Simulation summary

InCdBa$_2$ in Fm$\bar{3}$m, #225 was studied in DFT-HSE06, where its computed electronic band gap equals 0.0 eV.
InSnF5 in Immm was studied in WC, where its computed electronic band gap equals 2.2 eV.
AlIn$_2$AsSb$_2$ in P3m1, #156 ((0001) biaxial strain, ε = +1%) was studied in DFT-HSE06, where its computed electronic band gap equals 0.2 eV.
Within DD-r2SCANH, ZrSe$_2$I$_2$ in C2/m, #12 (+2% biaxial strain in (001), no Poisson relaxation) is found to have a computed electronic band gap of 2.4 eV.
AgPd$_3$Ca$_2$ in R$\bar{3}$m, #166 was studied in DFT-r2SCAN, where its computed electronic band gap equals 0.0 eV.
Zn$_2$HgCdS$_4$ in R3m, #160 was studied in DFT-PBEsol, where its computed electronic band gap equals 0.7 eV.
Zn$_2$CsRbP$_2$ in P$\bar{3}$m1, #164 was studied in DFT-PBEsol, where its computed electronic band gap equals 0.5 eV.
Ni$_5$Ta in P$\bar{6}$2m, #189 (-4.5% [0001] uniaxial strain) was studied in r2SCAN+SOC, where its computed electronic band gap equals 0.0 eV.